We ran harmonic transition-state theory on RPBE//rev-vdW-DF2 on the reaction MoCl5* → MoCl4* + Cl* on Mo(110) precovered with 10.7 NH per nm² (1.12 nm² cell) (remark: the barrier may be too high, as the path starts above the reactants' lowest state; the layer rearranges into a higher form than its reference, and a lower one may exist; may be too fast, as any rise to the separated fragments isn't counted) and found that its log10(reaction probability per collision from the gas) at 300 °C, site blocking by the layer ignored is -17.0.
When the dissociation of adsorbed RuO4 into adsorbed RuO3 and O on H-precovered Ru(0001) (7.9 H atoms per nm²) (A = 1.02 nm²) is calculated with harmonic transition-state theory on r2SCAN+rVV10//rev-vdW-DF2 (remark: the same calculation in rev-vdW-DF2 missed its lab check on clean surfaces' barriers; no saddle, as the path falls straight to the products; may be too fast, as any rise to the separated fragments isn't counted), the log10(reaction probability per collision from the gas) at 300 °C, site blocking by the layer ignored is 0.0.